Simulation summary

Task: estimate the HSE06 result for the (10-10) surface of hexagonal chromium monogermanide (CrGe) [P6/mmm, hexagonal] (thickness t = 14.3 Å).
Answer: average DOS within approximately ±0.2 eV of the Fermi level 0.346 states/eV per atom

Task: estimate the HSE06 result for a (001)-cut slab of TaMo (slab thickness ca. 11 Å, Miller indices {110} in the underlying cubic lattice, Nb substitution at the outermost Ta positions).
Answer: average DOS within approximately ±0.2 eV of the Fermi level 0.624 states/eV per atom